Simulation summary

Compound & Space group & System & Functional & Remark & Result \\
\hline
HfTaCr₄N₆ & P3m1, No. 156 & substitutional Ru on the Cr site (Ru_Cr) (site 2 of 4), with 25% ruthenium & AM05 & not the ground state & density of states within about 0.4 eV of the Fermi energy 0.653 states/eV per atom; spin polarization near the Fermi level 16.28 %; total magnetic moment per cell 5.749 μB; maximum atom-resolved spin moment 1.956 μB \\
InGa₂PSb₂ & P3m1, No. 156 & substitutional Ge on the Sb site (Ge_Sb) (next to 3 Ga and 1 In), sublattice concentration 1/8 & LDA & - & density of states within about 0.4 eV of the Fermi energy 0.151 states/eV per atom \\
Nb₃SnSe₆S₂ & - & sheet & GFN1-xTB (tight binding) & - & density of states within about 0.4 eV of the Fermi energy 0.908 states/eV per atom \\
1T-NbSe2 & P-3m1 & - & optB88-vdW & - & density of states within about 0.4 eV of the Fermi energy 0.566 states/eV per atom \\
C15 Laves phase BaPd₂ & Fd3̄m, No. 227 & substitutional Ag on the Pd site (Ag_Pd), sublattice concentration 1/16 & vdW-DF-cx & doubtful & density of states within about 0.4 eV of the Fermi energy 0.328 states/eV per atom \\
AlCu & P4/mmm, No. 123 & neutral Cu monovacancy (V_Cu), 32 atoms/cell & LDA & - & density of states within about 0.4 eV of the Fermi energy 0.281 states/eV per atom \\
AgCuAl & Imm2, No. 44 & neutral Al-on-Cu antisite defect (Al_Cu), 27 atoms/cell & PBEsol & - & density of states within about 0.4 eV of the Fermi energy 0.230 states/eV per atom \\
Ag2Cr3Se4S2Te & P3 & - & r2SCAN & - & density of states within about 0.4 eV of the Fermi energy 0.327 states/eV per atom; spin polarization near the Fermi level -23.92 %; maximum atom-resolved spin moment 1.554 μB \\
WZrSeTe₃ & P3m1, No. 156 & - & rVV10 & - & density of states within about 0.4 eV of the Fermi energy 0.442 states/eV per atom \\
PtNiSi₂ & P4mm, No. 99 & substitutional Co on the Pt site (Co_Pt), sublattice concentration 1/8 & PBEsol & - & density of states within about 0.4 eV of the Fermi energy 0.247 states/eV per atom \\
Nb₂Pt₂SSe₇ & Pm, No. 6 & - & MS2 & - & density of states within about 0.4 eV of the Fermi energy 0.391 states/eV per atom \\
CoPtSi₄ & R3̄m, No. 166 & substitutional Al on the Co site (Al_Co), sublattice concentration 1/4 & PBE & - & density of states within about 0.4 eV of the Fermi energy 0.305 states/eV per atom \\
CaMgNi₄ & F4̄3m, No. 216 & neutral B at an interstitial site (Bᵢ), 24 atoms/cell & rSCAN & - & density of states within about 0.4 eV of the Fermi energy 0.753 states/eV per atom \\
Ru₃Rh₂Al₅ & C2/m, No. 12 & substitutional Sn on the Al site (Sn_Al) (next to 4 Rh and 4 Ru), with 20% tin & LDA & - & density of states within about 0.4 eV of the Fermi energy 0.289 states/eV per atom \\
Y₃Ag₃Pb₂Si & P6̄2m, No. 189 & - & LDA (VWN) & doubtful: the average over energy may be far from the value at the Fermi level itself, and can even change the other way & density of states within about 0.4 eV of the Fermi energy 0.262 states/eV per atom \\
HfNi2Si2 & I4/mmm & Sb substituting for Si, 1 in 10 & LDA & - & density of states within about 0.4 eV of the Fermi energy 0.492 states/eV per atom \\
L12 PdAu₃ & Pm3̄m, No. 221 & neutral Pd-on-Au antisite defect (Pd_Au), 32 atoms/cell & PBEsol & doubtful & density of states within about 0.4 eV of the Fermi energy 0.417 states/eV per atom \\
BaTa₃O₆ & Cm, No. 8 & - & r2SCAN & - & density of states within about 0.4 eV of the Fermi energy 0.316 states/eV per atom \\
anti-rutile Ti₂N & - & neutral N interstitial (Nᵢ), 24 atoms/cell & r2SCAN & - & density of states within about 0.4 eV of the Fermi energy 0.435 states/eV per atom \\
PtPd₂ & P3̄m1, No. 164 & neutral Pd monovacancy (V_Pd) (next to 6 Pd and 6 Pt), 24 atoms/cell & PBE & doubtful & density of states within about 0.4 eV of the Fermi energy 1.552 states/eV per atom \\
Ta₂Nb₃N₅ & P6̄m2, No. 187 & - & PBE & - & density of states within about 0.4 eV of the Fermi energy 0.099 states/eV per atom \\
A15 Nb₃Ir & - & - & r2SCAN & - & density of states within about 0.4 eV of the Fermi energy 0.663 states/eV per atom \\
spinel CuCr₄FeS₈ & - & substitutional P on the S site (P_S) (next to 3 Cr and 1 Cu), with 12.5% phosphorus & r2SCAN & not the ground state & density of states within about 0.4 eV of the Fermi energy 0.370 states/eV per atom; spin polarization near the Fermi level -4.70 %; total magnetic moment per cell 14.22 μB; maximum atom-resolved spin moment 3.277 μB \\
IrPt₇ & Cmmm, No. 65 & neutral Ir monovacancy (V_Ir), 32 atoms/cell & PBEsol & - & density of states within about 0.4 eV of the Fermi energy 1.439 states/eV per atom \\
V₃BiSb & R3̄m, No. 166 & - & rev-vdW-DF2 & - & density of states within about 0.4 eV of the Fermi energy 0.920 states/eV per atom \\
Hf₂ZrTa₃N₆ & P3m1, No. 156 & substitutional P on the N site (P_N) (site 6 of 6), sublattice concentration 1/24 & r2SCAN+rVV10 & - & density of states within about 0.4 eV of the Fermi energy 0.283 states/eV per atom \\
Mo₆SbS₈ & R3̄, No. 148 & neutral Sb-on-S antisite defect (Sb_S) (next to 3 Mo and 1 Sb), 30 atoms/cell & GFN1-xTB (tight binding) & - & density of states within about 0.4 eV of the Fermi energy 0.674 states/eV per atom \\
MoPI & P6₃mc, No. 186 & - & LDA & - & density of states within about 0.4 eV of the Fermi energy 0.281 states/eV per atom; G_VRH 54.24 GPa; Hill-averaged Young's modulus 130.6 GPa; C11 179.3 GPa; C12 44.13 GPa; C13 20.08 GPa \\
cubic ZrC & - & neutral C monovacancy (V_C), 32 atoms/cell & PBE & - & density of states within about 0.4 eV of the Fermi energy 0.224 states/eV per atom \\
W₂Ti₂C₃Si & P3̄m1, No. 164 & substitutional Nb on the W site (Nb_W) (6-fold site), with 8.33% niobium & r2SCAN & - & density of states within about 0.4 eV of the Fermi energy 0.381 states/eV per atom \\
InGa2Bi3 & P3m1 & neutral Bi-on-Ga antisite (site 2 of 2), 24-atom cell & PBE & - & density of states within about 0.4 eV of the Fermi energy 0.224 states/eV per atom \\
CaHfAs₂ & R3̄m, No. 166 & -0.5% biaxial epitaxial strain on (0001), i.e. {111} referred to the cubic parent cell & PBE & - & density of states within about 0.4 eV of the Fermi energy 0.166 states/eV per atom \\